| Compound | Symmetry | Case | Method | Remark | Defect formation energy [eV] |
|---|---|---|---|---|---|
| cubic KVCl$_6$ | No. 216 | neutral potassium vacancy, 32-atom supercell, referenced to the pure elements | MACE-MPA-0+D3(BJ) (machine-learned potential) | - | 4.58 |
| trigonal ZrTa$_2$Pt$_2$Se$_{10}$ | No. 156 | neutral interstitial copper, 45-atom supercell, referenced to the pure elements | rVV10 | - | 0.38 |
| Cd2HgTe3 | C2 | neutral Te vacancy (4-fold site), 24-atom cell, from the pure elements | DFT-LDA | doubtful: it includes the strain energy of another functional's geometry | 1.70 |
| rhombohedral In$_3$GaAs$_3$Sb | No. 160 | neutral indium-on-antimony antisite, 32-atom supercell, referenced to the pure elements | DFT (PBEsol) | doubtful | 1.19 |
| Mg2ScPd3 | P4/mmm | neutral Pd vacancy (next to 8 Mg and 6 Pd), 48-atom cell, from the pure elements | MS-PBEl | doubtful: it includes the strain energy of another functional's geometry | 1.50 |
| tetragonal Ba$_2$TiRuO$_6$ | No. 123 | neutral ruthenium vacancy, 40-atom supercell, referenced to the pure elements | r²SCAN-L | doubtful: it includes the strain energy of another functional's geometry | 3.11 |
| trigonal Au$_4$In$_3$Sn$_2$Sb | No. 156 | neutral tin vacancy (4-fold site), 30-atom supercell, referenced to the pure elements | MS-B86bl | doubtful: it includes the strain energy of another functional's geometry | 0.90 |
| orthorhombic Nb$_2$WReSe$_8$ | No. 25 | neutral rhenium-on-niobium antisite (site 2 of 2), 24-atom supercell, referenced to the pure elements | rVV10 | - | 1.06 |
| orthorhombic Cd$_4$SSe$_2$Te | No. 28 | neutral sulfur-on-selenium antisite (site 1 of 2), 32-atom supercell, referenced to the pure elements | r2SCAN meta-GGA | - | -0.09 |
| orthorhombic Cd$_2$BiAsO$_6$ | No. 36 | neutral interstitial lithium, 40-atom supercell, referenced to the pure elements | r²SCAN+D3(BJ)-ATM | - | -0.33 |
| LaScPd2 | P4/mmm | neutral La vacancy, 32-atom cell, from the pure elements | r²SCAN+SOC | - | 0.74 |
| monoclinic Ag$_4$Cu | No. 12 | neutral interstitial nitrogen, Cu-rich limit, 30-atom supercell | PET-OMat-S (machine-learned potential) | - | 2.18 |
| Sn$_2$S$_3$ | - | neutral tin-on-sulfur antisite (3-fold site) in a sheet, S-rich limit, 30-atom supercell | DFT (PBEsol) | - | 2.87 |
| monoclinic Hf$_2$Zr$_5$NbN$_8$ | No. 10 | neutral niobium-on-zirconium antisite (site 2 of 2), 32-atom supercell, referenced to the pure elements | HSE06 hybrid DFT | doubtful: it includes the strain energy of another functional's geometry | 1.68 |
| orthorhombic Ti$_3$MoSi$_4$ | No. 36 | neutral interstitial boron, 32-atom supercell, referenced to the pure elements | MS-PBEl | doubtful: it includes the strain energy of another functional's geometry | 1.21 |
| tetragonal Sc$_4$PdGa$_3$ | No. 123 | neutral palladium-on-scandium antisite (8-fold site), 32-atom supercell, referenced to the pure elements | SevenNet-0 (machine-learned potential) | doubtful: it relaxed to a cell whose proportions differ from the given one's by over 8% | -0.22 |
| tetragonal Ca$_2$HfPt$_7$P$_3$ | No. 119 | neutral platinum vacancy (site 4 of 4), 26-atom supercell, referenced to the pure elements | r2SCAN meta-GGA | - | 1.68 |
| trigonal CdHg$_3$Zn$_2$S$_6$ | No. 156 | neutral sulfur vacancy (site 6 of 6), 36-atom supercell, referenced to the pure elements | PET-OMat-S+D3(BJ) (machine-learned potential) | - | 2.04 |
| rhombohedral CoPdSi$_4$ | No. 166 | neutral cobalt vacancy, 24-atom supercell, referenced to the pure elements | HSE06 hybrid DFT | doubtful: it includes the strain energy of another functional's geometry | 2.68 |
| orthorhombic Rh$_5$PtAl$_6$ | No. 65 | neutral aluminum vacancy (next to 6 Al, 1 Pt and 7 Rh), 36-atom supercell, referenced to the pure elements | vdW-DF | doubtful: it includes the strain energy of another functional's geometry | 1.53 |
| Sc5TiRu6 | Cmmm | neutral Ru-on-Sc antisite (site 3 of 3), 36-atom cell, from the pure elements | MACE-MPA-0 (machine-learned potential) | - | 1.74 |
| triclinic SnGeSi$_8$ | No. 1 | neutral germanium-on-silicon antisite (site 6 of 8), 30-atom supercell, referenced to the pure elements | MACE-MPA-0 (machine-learned potential) | - | 0.01 |
| trigonal Ta$_4$NbCN$_4$ | No. 156 | neutral tantalum vacancy (site 2 of 4), 40-atom supercell, referenced to the pure elements | DFT (PBEsol) | - | 3.91 |
| Cd3Zn2Se4Te | Imm2 | neutral Se vacancy (next to 3 Cd and 1 Zn), 30-atom cell, from the pure elements | PET-OMat-S (machine-learned potential) | - | 2.52 |
| monoclinic Cd$_4$ZnS$_4$Te | No. 8 | neutral cadmium vacancy (site 1 of 4), 30-atom supercell, referenced to the pure elements | r2SCAN meta-GGA | - | 3.14 |
| WMo2VS8 | P-6m2 | neutral O interstitial, 36-atom cell, from the pure elements | rVV10 | - | 0.74 |
| monoclinic Sc$_2$S$_3$ | No. 15 | neutral scandium vacancy (site 1 of 2), Sc-rich limit, 30-atom supercell | r2SCAN meta-GGA | - | 9.17 |
| monoclinic MgZn$_2$S$_2$Se | No. 8 | neutral zinc vacancy (next to 2 S and 2 Se), 36-atom supercell, referenced to the pure elements | PET-OMat-S (machine-learned potential) | - | 3.73 |
| rhombohedral SrB$_2$MnO$_6$ | No. 148 | neutral boron vacancy, 40-atom supercell, referenced to the pure elements | MS1 | doubtful: it includes the strain energy of another functional's geometry | 8.93 |
| monoclinic ZrTiTe$_4$ | No. 10 | neutral zirconium-on-titanium antisite, 24-atom supercell, referenced to the pure elements | rVV10 | - | -0.60 |
| Co3NiSiGe | Pmn21 | neutral Ni-on-Co antisite (next to 5 Co, 3 Ge, 3 Ni and 2 Si), 24-atom cell, from the pure elements | DFT-LDA | doubtful: it includes the strain energy of another functional's geometry | -0.17 |
| trigonal Sn$_3$Pt$_2$S$_8$Se$_2$ | No. 156 | neutral sulfur vacancy (site 4 of 8), 60-atom supercell, referenced to the pure elements | DFT-LDA | doubtful: it includes the strain energy of another functional's geometry | 2.76 |